Calculated properties

According to a mean-field microkinetic model on r²SCAN+rVV10//rev-vdW-DF2 (worse than guessing on published processes), Ir growth on Ir(111) by thermal ALD, half-cycle A: IrCl(CO)₃, half-cycle B: Si₂H₆ (doses: 10 Pa for 2 s then 100 Pa for 10 s, with 5 s purges) (remark: this model missed its lab check; the model has no sink for the precursor's carbon, so any that stays limits growth; some by-products' volatility is assumed; self-limited growth, with solid Ir3Si4 favoured) has a net Ir loading per cycle at T = 100 °C of 0.30 atoms/nm².

According to a mean-field microkinetic model on RPBE//rev-vdW-DF2 (worse than guessing on published processes), the IrCl₃/Si₂H₆ thermal ALD process for IrSi on Si-terminated IrSi(011) (b < a < c) (doses: 10 Pa for 2 s then 100 Pa for 10 s, with 5 s purges) (remark: this model missed its lab check; growth from the precursor alone may be false; some by-products' volatility is assumed; saturation is unsure, as dense layers rebuild the surface; unlimited, CVD-like growth from an endless supply of gas, off the film's composition) has a net Ir loading per cycle at T = 400 °C of 84000 atoms/nm² and a net Si loading per cycle at T = 400 °C of 260 atoms/nm².